crystal  system  theory  remark  ΔE_uptake of the ligand [eV]
fluorinated α-Al2O3(0001) with 10.2×10¹⁴ F/cm²  reaction Al(NMe2)* + F* + Ga(NMe2)3(g) → Al(NMe2)2* + GaF(NMe2)2(g) at a top Al atom (originally bonded to 3 F and 3 O), 1.37 nm² cell of a rebuilt version of the surface  HSE06-D3(BJ)//r²SCAN+rVV10  not checked against measurements; the starting site has a lower form; the surface has many rebuilt forms, and lower ones may exist  -0.28
am-HfO2 with 6.7 F per nm² of surface  reaction Hf(C2H5)2* + F* + C2H6(g) → Hf(C2H5)3* + HF(g) at a top Hf atom (originally bonded to 5 F and 1 O), 1.19 nm² surface cell  RPBE//r²SCAN+rVV10  not checked against measurements; a state may be metastable; one patch of a glass that a learned potential made; the surface is metastable, as it has a lower form  3.21
glassy AlF3  reaction Al(acac)2* + F* + Hacac(g) → Al(acac)3* + HF(g) at a top Al atom (originally bonded to 5 F), 1.39 nm² surface cell  RPBE//r²SCAN+rVV10  not checked against measurements; a state may be metastable; crowded by its periodic images; one site of one small amorphous model  1.68
fluorinated β-Ga2O3(010) with 11.6 F/nm²  reaction Ga* + DME(g) → Ga(DME)* (DME = 1,2-dimethoxyethane) at a top Ga atom (originally bonded to 3 F and 2 O), 1.37 nm² surface cell  RPBE//r²SCAN+rVV10  not checked against measurements; the surface is metastable, as it has a lower form  -0.02
glassy AlOF  reaction Al* + F* + Hhfac(g) → Al(hfac)* + HF(g) at a top Al atom (originally bonded to 4 F and 2 O), 1.39 nm² cell of a rebuilt version of the surface  r²SCAN+rVV10  not checked against measurements; a state may be metastable; one site of one small amorphous model  -0.35
glassy HfF4  reaction Hf* + F* + CH3OH(g) → Hf(OCH3)* + HF(g) at a top Hf atom (originally bonded to 6 F), 1.39 nm² surface cell  RPBE//r²SCAN+rVV10  not checked against measurements; one site of one small amorphous model  0.25
(100) face of β-ZrF4  reaction Zr* + F* + CF3COOH(g) → Zr(CF3COO)* + HF(g) at a top Zr atom (originally bonded to 6 F), 1.54 nm² surface cell  HSE06-D3(BJ)//r²SCAN+rVV10  not checked against measurements  -0.37
unmodified (-111) face of monoclinic-phase ZrO2  reaction Zr(hfac)* + Hhfac(g) → Zr(hfac)2* + H* (on O) at a top Zr atom (originally bonded to 6 O), 1.33 nm² surface cell  ωB97M-V//r²SCAN+rVV10  not checked against measurements; a state may be metastable  -2.43
GaN(0001), with three F for every four top Ga atoms  reaction Ga* + F* + SiCl4(g) → GaCl* + SiFCl3(g) at a top Ga atom (originally bonded to 3 N and 3 F), 1.40 nm² surface cell  r²SCAN+rVV10  not checked against measurements; the polar slab has an unscreened field  -0.99
glassy GaF3  reaction Ga(hfac)2* + F* + Hhfac(g) → Ga(hfac)3* + HF(g) at a top Ga atom (originally bonded to 5 F), 1.39 nm² surface cell  ωB97M-V//r²SCAN+rVV10  not checked against measurements; a state may be metastable; crowded by its periodic images; one site of one small amorphous model  0.46
LaCl3(10-10)  reaction La(NH3)* + NH3(g) → La(NH3)2* at a top La atom (originally bonded to 8 Cl), 1.96 nm² cell  rev-vdW-DF2//r²SCAN+rVV10  not checked against measurements; a state may be metastable  -0.53
Cu(111) with an adatom  reaction CuCl* + NH3(g) → CuCl(NH3)* at the added Cu atom (originally bonded to 3 Cu), 1.37 nm² surface cell  r²SCAN+rVV10  not checked against measurements; a state may be metastable  -1.21
bare (10-10) surface of wurtzite ZnO  reaction Zn* + Hdmae(g) → Zn(dmae)* + H* (on O) (dmae = 2-dimethylaminoethoxide) at a top Zn atom (originally bonded to 3 O), 1.34 nm² surface cell  rev-vdW-DF2//r²SCAN+rVV10  not checked against measurements  -2.05
unpassivated NiO(100) surface  reaction Ni* + Hhfac(g) → Ni(hfac)* + H* (on O) at a top Ni atom (originally bonded to 5 O), 1.38 nm² surface cell  ωB97M-V//r²SCAN+rVV10  not checked against measurements  -2.05
(100) face of β-ZrF4  reaction Zr(OCH3)3* + F* + CH3OH(g) → Zr(OCH3)4* + HF(g) at a top Zr atom (originally bonded to 6 F), 1.54 nm² surface cell  ωB97M-V//r²SCAN+rVV10  not checked against measurements; a state may be metastable  0.52
NiCl2(10-14) facet  reaction Ni* + Cl* + CH3SH(g) → Ni(SCH3)* + HCl(g) at a top Ni atom (originally bonded to 5 Cl), 1.44 nm² surface cell  rev-vdW-DF2//r²SCAN+rVV10  not checked against measurements  -0.15
LaF3(0001) facet  reaction La* + F* + HCOOH(g) → La(HCOO)* + HF(g) at a top La atom (originally bonded to 9 F), 1.33 nm² surface cell  RPBE//r²SCAN+rVV10  not checked against measurements  0.41
CoCl2(10-14)  reaction Co* + NH3(g) → Co(NH3)* at a top Co atom (originally bonded to 5 Cl), 1.49 nm² cell  RPBE//r²SCAN+rVV10  not checked against measurements  -0.61
surface-fluorinated bixbyite In2O3(111) (F coverage: 3.4 atoms/nm²)  reaction In* + F* + Sn(acac)2(g) → In(acac)* + SnF(acac)(g) at a top In atom (originally bonded to 3 O and 3 F), 1.78 nm² surface cell  HSE06-D3(BJ)//r²SCAN+rVV10  not checked against measurements; a state may be metastable  -0.65
Mo(110) with an adatom  reaction Mo* + Hhfac(g) → Mo(hfac)* + 0.5 H2(g) at the added Mo atom (originally bonded to 4 Mo), 1.75 nm² cell  r²SCAN+rVV10  not checked against measurements; a state may be metastable  -3.88
MgF2(110) facet  reaction Mg(hfac)* + F* + Hhfac(g) → Mg(hfac)2* + HF(g) at a top Mg atom (originally bonded to 5 F), 1.58 nm² surface cell  ωB97M-V//r²SCAN+rVV10  not checked against measurements; a state may be metastable  0.45
InF3(01-12) facet  reaction InBr2* + F* + SiBr4(g) → InBr3* + SiFBr3(g) at a top In atom (originally bonded to 6 F), 1.17 nm² surface cell  HSE06-D3(BJ)//r²SCAN+rVV10  not checked against measurements; a state may be metastable  -0.57